cubic KTaO3 [Pm-3m], at the r²SCAN equilibrium geometry
functional: r2SCAN with independent particles and G0W0's gap, where absorption reaches 1 per μm
remark: by direct transitions alone, 0.72 eV above the indirect gap
calculated optical bandgap: 4.61 eV
measured: band gap 3.5 eV (perovskite)